{"formula": "Ti3NbAl4", "sg": "C2", "xc": "r2SCAN", "remark": "doubtful: the average over energy may be far from the value at the Fermi level itself, and can even change the other way", "density of electronic states g(E) within roughly 0.2 eV on either side of the Fermi level [states/eV per atom]": 0.724}